Calculated properties

According to BEEF-vdW, Ca3Au4Zn7 in P-1 has a density of states within about 0.4 eV of the Fermi level of 0.410 states/eV per atom.